Calculated properties

Calculations on Cu2FeSnSe4 (I-42m) with r2SCAN meta-GGA yield a bulk-to-shear modulus ratio of 2.62, a longitudinal wave speed cL of 4.17 km/s, a vt of 2.10 km/s, a Debye sound velocity vD of 2.35 km/s, a θ_Debye of 246 K and a glass limit of κ_lat of 0.58 W/m-K.

Calculations on Ba₈AgO₂ (C2/c) with r2SCAN+rVV10 (remark: metallic, and in good metals electrons carry most of the heat) yield a bulk-to-shear modulus ratio of 2.26, a longitudinal wave speed cL of 2.08 km/s, a vt of 1.10 km/s, a Debye sound velocity vD of 1.23 km/s, a θ_Debye of 99 K and a glass limit of κ_lat of 0.17 W/m-K.